With r2SCAN, we obtain for the vacancy–F complex (Vac_O–F_O) in m-zirconium dioxide (charge +1, on the O site with 4 Zr at 2.15 to 2.27 Å and the O site with 3 Zr at 2.05 to 2.16 Å, atom: Zr with 5 O at 2.05 to 2.21 Å and 1 F at 2.17 Å, 2.2 Å from the defect) a Bader charge of Zr (ground state) of 2.32 e and a change in the Bader charge of Zr (from the perfect crystal) of -0.34 e.